| crystal | space group | functional | result |
|---|---|---|---|
| MgZrZn₂ | P4/mmm, tetragonal | PET-MAD-S 1.6 (machine-learned potential) | ΔHf -0.2 eV/atom |
| CsLiSeO4 | F-43m | r2SCANh | computed minimum direct band gap 5.880 eV |